Calculated properties

With r²SCAN+rVV10, we obtain for 2,2,6,6-tetramethyl-3,5-heptanedione (enol) adsorbed on hydroxylated monoclinic ZrO2(-111), with 4.5 bridging OH per nm² (molecular adsorbate, areal density 0.56 nm⁻²) (remark: at best metastable, as a reacted form is lower in r2SCAN+rVV10) a shortest adsorbate–surface O–Zr distance of 2.38 Å, a largest Δd(O-H) on adsorption of -0.024 Å, a largest Δd(C-C) on adsorption of -0.010 Å and a largest Δd(C-O) on adsorption of 0.010 Å.